Simulation summary

| formula | system | functional | remark | ΔE_rem (minimum over sites found, any ligands supplied by the surface) [eV] |
|---|---|---|---|---|
| Si(110), H-capped at every top Si atom, with Cl in place of 4.8 H per nm² | removal of one surface atom as SiCl(g), 1.25 nm² surface cell | RPBE//r2SCAN+rVV10 | not checked against measurements; an upper bound | 4.20 |